Calculated properties

compound, space group, theory, result
Pd14PtAl, Amm2, r²SCAN, net magnetization 0.3 Bohr magnetons per atom
La2Np2O9, P-1, r²SCAN+U, energy above hull (E_hull) 0.0 meV per atom; ρ 7.77 g/cm^3
Ga4SbAs3, P-43m, r²SCAN + spin-orbit coupling, spin-orbit split-off energy 0.45 eV; spin splitting of the valence band 0.00 meV; spin-splitting energy ΔE (CB) 0.00 meV
Ti2TaGe, P4/mmm, r²SCAN, 4p-projected electron count per Ge site in the occupied bands 3.2; occupied Ge 4p band center relative to the Fermi level -3.05 eV
CaLa2Au3, Cmmm, r²SCAN, lightness in the CIE L*a*b* color space 83; a* coordinate in CIELAB color space -9; CIE 1976 b* coordinate 22; C*ab 24
BaAgAuSe2, Cmme, r²SCAN+rVV10, b-axis electron effective mass 0.19 m₀; electron effective mass along c 0.49 m₀; conduction-band effective mass along a 0.79 m₀
CaRu2GeN, Cmcm, r²SCAN, EFG tensor eigenvalue Vzz for N -2.49 ×10²¹ V/m²; ηQ(N) 0.78; modulus of the nitrogen nuclear quadrupole coupling e²Qq/h 1.23 MHz; frequency of the uppermost N NQR line 1.17 MHz
Cu3ZnFe4O12, Im-3, r²SCAN+U, closest Cu–O contact distance 1.85 Å; closest Fe–O contact distance 1.97 Å; closest Zn–O contact distance 2.58 Å